Computed values

orthorhombic intermetallic Nb2PtAl3 (Cmmm)
functional: DFT (PBEsol)
DOS near EF (about ±0.2 eV): 0.323 states/eV per atom

cubic intermetallic CaYCuZn (F-43m)
functional: WC
remark: without LO-TO splitting
ω_max(Γ): 215 cm-1